NbSiC2, (11-20) film, about 8 Å thick, with W for the outermost Nb by DFT (r2SCAN) → work function φ 4.57 eV
monoclinic NiCu (space group C2/m), (100) surface plane, 13.6 Å film by DFT-PBEsol → work function φ 4.55 eV
AuAl, (100)-cut slab, about 13 Å thick, with Sn for the outermost Al by DFT-PBE → work function φ 4.32 eV
NiTe, (11-20)-cut slab, about 8 Å thick, with Se for the outermost Te by DFT-PBEsol → work function φ 4.91 eV
orthorhombic HfZr2CN2 (space group Immm), (001) surface plane, 4.9 Å film by DFT-PBE → work function φ 2.59 eV
rhombohedral GaBP2 (space group R3m), (11-20) surface plane, 5.3 Å film by DFT-PBEsol → work function φ 5.18 eV
InTe, (001) film, about 9 Å thick, with Ga for the outermost In by DFT (r2SCAN) (remark: doubtful) → work function φ 4.53 eV
orthorhombic TiOBr (space group Pmmn), two-dimensional (2D) nanosheet, 1 layer by vdW-DF-C09 → work function φ 4.67 eV
PaC2, (001)-cut slab, about 9 Å thick, with Si for the outermost C by DFT (r2SCAN) → work function φ 5.13 eV
hexagonal BaSi2 (space group P6/mmm), (11-20) surface plane, 16.4 Å film by DFT (LDA) → work function φ 3.29 eV
orthorhombic ordered WGe0.5Si1.5 (space group Cmmm), (010) surface plane, 4.0 Å film by DFT-PBEsol → work function φ 4.50 eV
orthorhombic NiGe (space group Pnma), (100) surface, 7.9 Å film by DFT-PBE → work function φ 4.63 eV
Sn, (110)-cut slab, about 10 Å thick by DFT-PBE → work function φ 4.17 eV
trigonal WSiC2 (space group P3m1), (11-20) surface plane, 4.6 Å film by DFT-PBE → work function φ 4.45 eV
C54-TiSi2, (001) surface plane, 4.3 Å film by MS2 → work function φ 3.85 eV [measured: TiSi2 (Fddd): work function 4.1 eV]
L10 FeNi, (110) surface plane, 7.0 Å film by DFT-PBEsol → work function φ 4.73 eV